DFT results

r2SCAN+rVV10 run on HfO2(-111) (monoclinic, hydroxylated, terminal OH 2.3/nm², bridging OH 2.3/nm²), band of the bend of OH bonded to Hf (one mode per cell) at the reacting site before the step O-H* + HfCl4 → O-HfCl3* + HCl, 1.3 nm² supercell (remark: not checked against measurements) finished: IR intensity per cell from the dynamic dipole normal to the surface = 28 km/mol
transition-state theory on RPBE//r2SCAN+rVV10 run on otherwise Cl-covered Si(001)-2×1, reaction C2H4(g) → C2H4* (addition to dangling bonds; one C atom bonds to each site) at the two atoms of one dimer (bare Ge and bare Ge), 2.36 nm² cell (remark: r2SCAN+rVV10 missed its lab check on barriers) finished: common logarithm of the barrier-crossing frequency per free site, in s⁻¹, from the gas at 1 Torr and 400 °C = 0.8, common logarithm of the barrier-crossing frequency per free site, in s⁻¹, from the gas at 1 Torr and 600 °C = 1.0, common logarithm of the barrier-crossing frequency per free site, in s⁻¹, from the gas at 1 Torr and 800 °C = 1.2, common logarithm of the barrier-crossing frequency per free site, in s⁻¹, from the gas at 1 Torr and 1000 °C = 1.3